r²SCAN run on RbTa(BO3)2 (R-3m) finished: formation energy = -2.77 eV atom⁻¹
r²SCAN run on Co2NiCu intermetallic (R-3m) (remark: the magnetic order is undecided) finished: maximum local magnetic moment = 1.97 Bohr magnetons, magnetization = 0.00 T, magnitude of the spin polarization at the Fermi level = 0.0 %, energy of the lowest non-ferromagnetic order relative to the ferromagnetic state = 0.0 meV per magnetic atom
r2SCAN+rVV10 run on AuCu3-type YIn3 (Pm-3m), (111) surface finished: work function φ = 4.08 eV
r²SCAN run on technetium manganese antimonide TcMn3Sb2 (P-4m2) finished: E_compound − E_competing phases = -1 meV/atom, electronic density of states at the Fermi level N(E_F) = 0.60 per eV per atom
r²SCAN run on LiGaSi2N4 (I-42m) finished: bulk elastic modulus = 202 GPa
r²SCAN run on barium nickel gallium germanide Ba2Ni2Ga3Ge (Cm) finished: D_calc = 6.41 g/cc, E_compound − E_competing phases = 52 meV/atom, cohesion energy = 3.71 eV atom⁻¹, electronic density of states at the Fermi level N(E_F) = 0.50 per eV per atom
r²SCAN run on BaLuPt2 intermetallic (Pmn2_1) finished: formation energy = -1.08 eV atom⁻¹
VASP (PBEsol with hybrid band edges) run on ZnSe, doped with 10^17 cm⁻³ As, grown at 800 °C with anion share 0.5 (remark: in holes, at the solubility limit) finished: log10 of the doping limit per cubic centimeter = 10.85
r²SCAN run on K4O(SO4) (I-4) finished: magnetic moment per atom = 0.00 μB/atom
r²SCAN run on calcium magnesium antimonide Ca2MgSb2 (Pnma) finished: D_calc = 3.84 g/cc, E_compound − E_competing phases = -12 meV/atom, cohesion energy = 3.26 eV atom⁻¹
HSE run on ScGaO3 (P63cm) finished: computed minimum direct energy gap = 5.11 eV
GGA-PBE run on LaIr2Sn2 intermetallic (P4/nmm), (101) slab (remark: perhaps lowered by a distortion) finished: surface energy γ = 0.98 J/m²